Simulation summary

BaSi4O9 in C2 was studied in HSE06, where its Ba-site bond length averaged over the 7 nearest neighbours equals 2.693 angstrom.